First-principles data

At the a dielectric-dependent hybrid+SOC level, a PbZrO3/Ba0.5Ca0.5Hf0.75Ti0.25O3 heterostructure grown on Sr0.5Pb0.5Hf0.75Ti0.25O3(001) (remark: this method failed a lab check: barrier for electrons) shows an electron barrier from the first layer into the second of 0.047 eV.

At the r²SCAN+rVV10 with HSE06 band edges level, I41/amd Sn(110) deposited on P-3m1 SnS2(0001) (remark: this method failed a lab check: a barrier's change between two metals on one substrate) shows an electron barrier of 0.25 eV and a hole barrier of 2.03 eV.

At the r²SCAN+rVV10 level, Fm-3m KF(100)/R-3m Bi2Se3(0001) shows a work of separation of 0.19 J/m², a shortest distance across of 3.38 Å and an interface dipole of -0.07 eV.

At the r²SCAN+rVV10 with HSE06 band edges level, Pnma GdGaO3(110) on R-3 ZnPtF6(01-12) (remark: 4f levels left out) shows a valence offset (film less substrate) of 0.28 eV and a conduction offset (film less substrate) of 1.83 eV.

At the r²SCAN+rVV10 level, Im-3m Fe(111)/Fm-3m CaF2(111) (remark: this method failed a lab check: work of separation) shows a work of separation of 1.15 J/m².

At the r²SCAN+rVV10 level, P42/mnm Ti2N(110)/Fm-3m ZrO2(111) shows a shortest distance across of 1.90 Å and an interface dipole of -0.47 eV.

According to DFT-HSE06, P-4m2 CdZnTe2(100) [zincblende (110)] grown on I-42d AgInTe2(110) (remark: not checked against measurements) has a valence offset (film less substrate) of -0.20 eV and a conduction offset (film less substrate) of 0.54 eV.

According to r²SCAN+rVV10, Pca21 HfO2(100)/I4/mmm WSi2(001) (remark: an idealized interface; this method failed its lab check) has an inverse interface capacitance with relaxed ions of 0.2 m²/F and an added equivalent oxide thickness with relaxed ions of 0.1 Å.

According to r²SCAN+rVV10, Pmn21 Cu2CdSiS4(010) on Cmce FeSi2(110) has a work of separation of 1.14 J/m², a shortest distance across of 2.32 Å and an interface dipole of -0.55 eV.

At the r²SCAN+rVV10 level, I4/mmm La2BiO2(101)/P21/c ZrO2(110) shows a shortest distance across of 2.01 Å and an interface dipole of -0.27 eV.

According to r²SCAN+rVV10, Pm-3m LaAlO3(110)/Im-3m Nb(110) (remark: this method missed its lab check) has a static permittivity of the film's bulk crystal along the normal of 29.5 and an electronic permittivity of the film's bulk crystal along the normal of 4.48.

According to HSE06+SOC, an In0.25Al0.1875Ga0.5625As0.1875P0.8125/Al0.125Ga0.875As0.5P0.5 heterostructure grown on GaAs(110) has an electron barrier from the first layer into the second of -0.093 eV, a hole barrier from the first layer into the second of -0.203 eV, a calculated first layer's gap of 2.060 eV and a calculated second layer's gap of 1.763 eV.

At the DFT-r2SCAN level, amorphous ZrO2 covered by crystalline TiN, interfacial oxygen 7 nm⁻² (remark: a learned potential made the glass) shows a work function of the parted electrode of 6.094 eV.

According to r²SCAN+rVV10 with HSE06 band edges, the 2D heterostructure MoxW1−xS2 (x = 0.75)/MoSi2N4 (remark: this method failed a lab check: barrier for holes) has a hole barrier from the lower sheet into the upper of 0.179 eV.

At the DFT-r2SCAN level, amorphous ZrO2 covered by largely disordered Ir3Lu (remark: a learned potential made the glass; this method failed its lab check) shows an effective work function of 4.364 eV.

According to HSE06+SOC, AlAs0.875Sb0.125/AlAs on GaAs(001) has an electron barrier from the first layer into the second of 0.046 eV, a hole barrier from the first layer into the second of 0.301 eV, a calculated first layer's gap of 1.624 eV and a calculated second layer's gap of 1.971 eV.

At the r²SCAN+rVV10 level, R-3m LiCoO2(10-14)/Pnma CaTiO3(010) shows a work of separation of 2.21 J/m², a shortest distance across of 1.91 Å and an interface dipole of -0.56 eV.

At the r²SCAN with HSE06 band edges level, Hf2Pd on ZnO(10-10) (remark: this method failed its lab check) shows an electron barrier of -0.13 eV and a hole barrier of 2.63 eV.

At the r²SCAN with HSE06 band edges level, IrSi/Si(100), with interfacial B (remark: this method failed its lab check) shows an electron barrier of 0.73 eV and a hole barrier of 0.39 eV.

At the r²SCAN with HSE06 band edges level, ZrZn2/ZnTe(001) (remark: this method failed its lab check) shows an electron barrier of 1.03 eV and a hole barrier of 0.93 eV.

According to r²SCAN with HSE06 band edges, NiAs2/4H-SiC(0001) (remark: this method failed its lab check) has an electron barrier of 1.38 eV and a hole barrier of 1.76 eV.

According to r²SCAN+rVV10 with HSE06 band edges, P-31m SrSb2O6(10-12) on Fd-3m Si(100) has a valence offset (film less substrate) of -3.93 eV and a conduction offset (film less substrate) of -0.19 eV.

At the r²SCAN with HSE06 band edges level, Gd/Cd2SeTe(001) (remark: this method failed a lab check: a barrier's change between two contacts on one III–V crystal; this method failed a lab check: a barrier's change between two nitrides or other such compounds on Si or Ge; 4f levels left out) shows an electron barrier of -0.07 eV and a hole barrier of 1.16 eV.

At the DFT-r2SCAN level, Ge in place of Si at the interface of C54-TiSi2(010) on Si(001) (1.35×10¹⁴ per cm²) (remark: an idealized interface; this method failed its lab check) shows a shift of the electron barrier (doped less clean) of 0.00 eV.